First-principles data

* Heusler Ru2FeSn, Mössbauer signal from 99Ru nuclei: DFT-r2SCAN δIS (Ru, rel. to Ru metal) -0.58 mm/s, ruthenium nuclear quadrupole coupling e²Qq 0.00 mm/s
* mercury manganese chloride (HgMnCl4) in R-3m, No. 166: r2SCAN+U+rVV10 magnetic polarization J 0.40 T
* erbium ruthenium carbide (Er10Ru10C19) in Cm, No. 8: DFT-r2SCAN imaginary dielectric function ε2 (interband only) at 0.5 eV 23, imaginary dielectric function ε2 (interband only) at 0.75 eV 16, imaginary dielectric function ε2 (interband only) at 1 eV 15, imaginary dielectric function ε2 (interband only) at 1.25 eV 12, imaginary dielectric function ε2 (interband only) at 1.5 eV 13, imaginary dielectric function ε2 (interband only) at 2 eV 13
* Na2BaOS in Cmcm: DFT-r2SCAN hole effective mass along [100] 0.45 mₑ, hole mass parallel to the c-axis 5.0 mₑ
* lanthanum yttrium tin nitride (La2YSnN) in P4/mmm, No. 123: r2SCAN+rVV10 DOS at EF with SOC 0.67 per eV per atom
* AuSi in C2/m: DFT-r2SCAN unscreened Drude plasma energy 2.22 eV, lowest bare plasma energy over all polarisations 1.46 eV, lowest-energy plasmon 16.46 eV, interband absorption edge 0.55 eV, opaque-surface solar absorptance α_sol 51 %, VLT (10 nm film) 17 %
* Dy2O3 in P-3m1: DFT-r2SCAN ratio of bulk to shear moduli (K/G) 2.89, speed of sound (longitudinal) 5.00 km/s, transverse sound velocity 2.43 km/s, Debye velocity 2.74 km/s, Debye characteristic temperature 342 K, amorphous limit of the lattice thermal conductivity 0.97 W/(m·K); vs lab value: Dy2O3 (Mn2O3 type, Ia-3): longitudinal speed of sound 5.382 km/s (polycrystal, 298 K, resonance), transverse speed of sound 2.809 km/s (polycrystal, 298 K, resonance), Debye temperature 377.9 K (polycrystal, 298 K, from elastic constants)
* barium magnesium platinum silicide (BaMg2PtSi) in I4mm, No. 107: DFT-r2SCAN average volume per atom 23.4 Å3/atom
* CaPt2Au3 intermetallic in P6/mmm, No. 191: DFT-r2SCAN electric field gradient Vzz at Ca 4.04 ×10²¹ V/m², quadrupole asymmetry parameter for calcium 0.00, Ca quadrupolar coupling constant CQ (absolute value) 3.99 MHz, highest zero-field quadrupole resonance frequency of the Ca nuclei 0.854 MHz
* rubidium silver titanium fluoride (RbAgTiF6) in P312, No. 149: DFT-r2SCAN me* 42.00 mₑ
* Sr2Cu3ZnGe4 in P-4m2: DFT-r2SCAN real part of the dielectric constant at a wavelength of 633 nm -4.7, Im(ε) at 633 nm 6.9
* Zr3Cu4Al2 in C2/m: DFT-r2SCAN stiffness coefficient c11 199 GPa, stiffness coefficient c12 105 GPa, stiffness coefficient c13 80.3 GPa, stiffness coefficient c22 200 GPa, stiffness coefficient c23 93.5 GPa, stiffness coefficient c33 190 GPa
* cesium indium gallium chloride (CsInGa2Cl8) in P-3, No. 147: r2SCAN+rVV10 shifted to the HSE06 gap index of refraction at 589 nm for light polarized perpendicular to the c-axis 1.77, nc(589 nm) 1.80
* Li10N3I in P-6m2, No. 187: DFT-r2SCAN VB1–VB2 splitting 0.21 eV
* Sr2Ag4GaSn3 intermetallic in P-4m2, No. 115: DFT-r2SCAN Ga quadrupolar coupling constant CQ (absolute value) 17.6 MHz, highest zero-field quadrupole resonance frequency of the Ga nuclei 8.78 MHz
* cesium thallium cerium bromide (CsTl2CeBr6) in P21/c, No. 14: r2SCAN+U electric field gradient Vzz at Cs -6.23 ×10²¹ V/m², quadrupole asymmetry parameter for cesium 0.42, Cs quadrupolar coupling constant CQ (absolute value) 0.517 MHz, highest zero-field quadrupole resonance frequency of the Cs nuclei 0.109 MHz, electric field gradient Vzz at Tl 3.64 ×10²¹ V/m², quadrupole asymmetry parameter for thallium 0.25